Calculated properties

DFT-r2SCAN gives the Sc-W compound ScW$_{5}$ (Cmmm) a density of states N(E) averaged over approximately E$_{F}$ ± 0.2 eV of 0.625 states/eV per atom, a free-carrier plasma energy averaged over all directions of 4.939 eV and an orientationally averaged ρλ figure of merit of 11.37 10⁻¹⁶ Ω m².
DFT-PBEsol predicts that strontium gold antimonide (Sr$_{2}$AuSb) (Fm$\bar{3}$m) has a calculated bandgap of 0.49 eV.
DFT-PBEsol gives Ca$_{2}$Fe$_{2}$Ge$_{2}$C (C2/m) a K$_{0}$ of 86 GPa.
DFT-PBEsol predicts that the Zr-Nb-V compound ZrNbV$_{4}$ (F$\bar{4}$3m) (+0.5% uniaxial strain along [111]) has a lowest optical-branch frequency at the BZ center (negative for an imaginary mode) of 172.0 cm⁻¹.